Simulation summary

## hydrogen atom adsorbed on the Al/Ru termination of RuAl(110), least strongly bound atom of the H adlayer (10.5 nm⁻², 8 per cell), lowest-energy site, other adatoms remaining on the surface
rev-vdW-DF2 results
frozen-host frequency of the lowest-lying of the three vibrational modes of the hydrogen atom: 518 cm-1
H vibrational frequency (second highest of three modes, frozen lattice): 583 cm-1
H vibrational frequency (highest of three modes, frozen lattice): 1857 cm-1

## N vacancy near the interface of Al0.5Ga0.5N strained in-plane to the GaN(0001) lattice, 1.5 Å inside the Al0.5Ga0.5N layer from interface 2, the (000-1) N-polar face of GaN meeting Al0.5Ga0.5N, Al_2Ga_2 site
HISS results
remark: one site in one model; the same calculation in HSE06 missed its lab check
effective U for charge state +2: -0.06 eV
effective U for charge state +1: 2.85 eV
effective U for charge state 0: 0.27 eV

## Si–Ge bond oxidation in Si(GeH3)(OH)F-GeH3 (SiGe model cluster) by aqueous HO2⁻, reactants plus 3 explicit H2O, etchant conc. 1 M, multistep oxidative route
LC-ωPBE-D3(BJ)/SMD//B3LYP-D4 results
remark: this method missed its lab check
Gibbs free energy change from the separated reactants to the product complex at 25 °C: -478.8 kJ mol⁻¹

## elementary step SiF3I* → SiF2I* + F* at the Co/Si-terminated (110) surface of CoSi2
harmonic transition-state theory on rev-vdW-DF2 results
remark: this method missed its lab check on barriers; the path may rise further; only an estimate, as no saddle converged
log10 kf(200 °C) in s⁻¹: 8.9
log10 kf(300 °C) in s⁻¹: 9.5
log10 kf(400 °C) in s⁻¹: 9.9
base-10 logarithm of the per-site reverse rate constant in s⁻¹ at 300 °C and unit coverages: 2.0
log10 of the reaction probability per gas-surface collision at 300 °C: -2.7

## clean β-Si3N4(10-10) surface, surface N atom (bonded to 2 Si, and to B of the adsorbate; level with the adsorbate-free surface's top heavy atom) beside reacted BCl3 (split into BCl2 (on N) and Cl (on Si)), θ = 0.76 nm⁻²
r²SCAN+rVV10 results
remark: other products may be lower
shortest N–Si bond: 1.73 Å
maximum N–Si bond length: 1.75 Å
d(N–B_ads): 1.42 Å

## aqueous H2O2–F⁻ oxidation of the Si–Si bond of Si(SiH3)3–SiH3 as a molecular model of silicon, 3 additional explicit water molecules, 1 M preassociated etchant, stepwise oxidation
ωB97M-V/C-PCM//B3LYP-D4 results
remark: this method missed its lab check
free energy of the pre-reaction complex with respect to the isolated reactants at 25 °C: 31.3 kJ mol⁻¹
Gibbs free energy of the intermediate (bond cleaved, nothing in its place) relative to the separated reactants at 25 °C: 35.8 kJ mol⁻¹
Gibbs energy of the second transition state relative to the separated reactants (2 Si-O bonds form, O-O breaks and H transfer, 25 °C): 91.5 kJ/mol
Gibbs free energy change from the separated reactants to the product complex at 25 °C: -454.2 kJ mol⁻¹

## inward diffusion of B at the stepped Rh(211) surface, 1.4 B atoms/nm², from its most stable site on the surface to that up to 2.15 Å deep
RPBE on rescaled rev-vdW-DF2 geometries results
remark: not checked against measurements
overall activation energy (no ZPE): 1.01 eV

## ZnInGaO4 (R3m, rhombohedral), Be dopant on a Ga site, modeled as ordered, q = +1 defects at 1E20/cm³, no phonon scattering by electrons or holes
HSE06 (partly with r²SCAN force constants) + T-matrix and Boltzmann transport results
remark: the same calculation in r2SCAN missed its lab check on dopants that give free carriers; the defect's scattering is probably a little low; the real, disordered material conducts heat much less well
⟨τph-def⁻¹⟩ at 0.5 THz: 0.030 ns⁻¹
⟨τph-def⁻¹⟩ at 1 THz: 0.48 ns⁻¹
⟨τph-def⁻¹⟩ at 1.5 THz: 3.3 ns⁻¹
⟨τph-def⁻¹⟩ at 2 THz: 42 ns⁻¹
⟨τph-def⁻¹⟩ at 3 THz: 71 ns⁻¹
⟨τph-def⁻¹⟩ at 4 THz: 76 ns⁻¹